ωB97M-V/SMD//B3LYP-D4 run on OH⁻-induced splitting of InCl2(H2O)-PH2 (InP model cluster) at its In–P bond under aqueous conditions, 3 further explicit waters, etchant at 1 mol/L, hydrolysis (remark: this method missed its lab check; includes the metal's uptake of water; the metal may hold too few waters) finished: Gibbs energy of the product complex relative to the separated reactants (25 °C) = -19.6 kJ/mol
ωB97X-D3(BJ) run on the gas-phase protolysis HfH(CH3O)3 + H2 → HfH2(CH3O)2 + CH3OH finished: reaction entropy at 298 K and 1 bar = 52.6 J/(mol K), zero-point contribution to the reaction enthalpy = 14.9 kJ/mol